Computed values

Sc$_{4}$HfTiIn$_{6}$ in I4/mmm, +1.5% equibiaxial strain in (001) by PBEsol (remark: doubtful: two programs disagree under PBEsol) → DOS near E$_{F}$ (about ±0.4 eV) 0.788 states/eV per atom
Mo$_{2}$S$_{3}$Se in Imm2 by PBEsol → DOS near E$_{F}$ (about ±0.4 eV) 0.571 states/eV per atom
TiIr in Cmmm by SOGGA → DOS near E$_{F}$ (about ±0.4 eV) 0.752 states/eV per atom
SnCGeSi$_{5}$ in Pmm2 by mBEEF → DOS near E$_{F}$ (about ±0.4 eV) 0.069 states/eV per atom